First-principles data

hybrid DFT (HSE06) gives RbNaPbO$_3$ (rubidium sodium lead oxide) in C2/c, #15 a calculated lowest direct bandgap of 2.66 eV, a calculated band gap with SOC of 2.68 eV and a calculated smallest same-k valence-to-conduction gap with SOC of 2.68 eV.
DFT (r2SCAN) gives Pu2C3-type gadolinium sesquicarbide a modulus of rigidity of 71.1 GPa, a modulus of elasticity of 177 GPa, a Poisson's ratio of 0.25, a crystallographic density D$_x$ of 8.02 g/cm3, a bulk modulus of 117 GPa and a universal anisotropy of 0.10. In the lab, Gd2C3 (I-43d) shows a density of 8.024 g/cm³ (X-ray).
DFT (r2SCAN) gives intermetallic Ti$_2$TaAl in Cmcm, #63 a modulus of rigidity of 68.1 GPa, a modulus of elasticity of 176 GPa, a Poisson's ratio of 0.29, a crystallographic density D$_x$ of 7.55 g/cm3, a bulk modulus of 142 GPa and a universal anisotropy of 0.23.
r2SCAN+rVV10 predicts that Cs$_2$NiMnS$_4$ (cesium nickel manganese sulfide) in Fddd, #70 has a S 3p orbital occupancy per atom of 4.8 and a centre of gravity of the occupied S 3p states with respect to the Fermi energy of -2.90 eV.
DFT (r2SCAN) predicts that one-dimensional long-period superstructure Cu$_3$Pd in P4/mmm, #123 has a mean Pd Bader volume of 15.6 Å^3 and a mean Cu Bader volume of 11.3 Å^3.
DFT (r2SCAN) predicts that SrKB$_5$O$_9$ in P2$_1$/c, #14 has a slope of E$_g$ versus pressure of 142 meV/GPa, a calculated volumetric deformation potential of the energy gap of -6.36 eV, a calculated V(∂E$_g$^dir/∂V) of -6.68 eV and a bulk modulus of 44.8 GPa.
DFT (r2SCAN) gives UNiGe (uranium nickel germanide) in Pnma, #62 a magnetization M of 0.00 μB/atom.
DFT (r2SCAN) gives intermetallic La$_3$Au$_2$Zn in P4/mmm, #123 a Zn 3d orbital occupancy per atom of 9.9 and a centre of gravity of the occupied Zn 3d states with respect to the Fermi energy of -7.14 eV.